Compound, Symmetry, Theory, Remark, Result
tetragonal ZnRh2Zr3, "P4/mmm, No. 123", DFT-r2SCAN, -, "electrons per atom (filled shells, Zr 4d) 3.1; band centre from the Fermi level (filled shells, Zr 4d) -2.59 eV; electrons per atom (filled shells, Rh 4d) 8.3; band centre from the Fermi level (filled shells, Rh 4d) -3.23 eV; electrons per atom (filled shells, Zn 3d) 9.9; band centre from the Fermi level (filled shells, Zn 3d) -7.49 eV"
Sn6As2Te3S, C2/m, DFT-HSE06, -, computed band gap with spin-orbit coupling 0.00 eV
orthorhombic Sn2AgCa, "Cmcm, No. 63", DFT-r2SCAN, elastically unstable, elastic constant (C11) 93.1 GPa; elastic constant (C12) 25.6 GPa; elastic constant (C13) 49.8 GPa; elastic constant (C22) 89.1 GPa; elastic constant (C23) 33.1 GPa; elastic constant (C33) 87.7 GPa
tetragonal In2Au2AgMg5, "P4/mbm, No. 127", DFT-r2SCAN, -, reflectance (450 nm) 84 %; reflectance (550 nm) 85 %; reflectance (633 nm) 86 %; reflectance (650 nm) 86 %
Cs3AgTe2O8, P-3m1, DFT-r2SCAN, -, mean Bader charge (Cs) 0.88 e; mean Bader charge (Ag) 0.82 e; mean Bader charge (Te) 3.06 e; mean Bader charge (O) -1.20 e
tetragonal Pt4Pd4Rh, "I4/mmm, No. 139", DFT-r2SCAN, -, bulk modulus 222 GPa
triclinic Ba4Si2Te5Se3, "P1, No. 1", r²SCAN+rVV10, -, computed least direct gap with spin-orbit coupling 1.63 eV
hexagonal GaCuHf, "P63mc, No. 186", DFT-r2SCAN, -, unscreened plasma energy of free electrons 2.69 eV; least unscreened plasma energy over polarisations 1.98 eV; lowest plasmon 14.32 eV; plasmonic quality −ε1/ε2 at 633 nm 0.03; sunlight absorbed by an opaque piece 48 %; daylight through a 10 nm film 28 %